Computed values

We ran r2SCAN+rVV10 on ZnInAsSe [R3m] (at 600 K) and found that its intragranular κ_lat along the a axis (grain size 100 nm) is 2.8 W m⁻¹ K⁻¹, its κ_L along b in a single 100 nm grain is 2.8 W m⁻¹ K⁻¹ and its single-grain lattice thermal conductivity κ_l (c axis, 100 nm grain) is 2.4 W m⁻¹ K⁻¹.
When BaCaMnTe3 [Cmcm] is calculated with r2SCAN+rVV10 (remark: without LO-TO splitting), the ω_max(Γ) is 220 1/cm.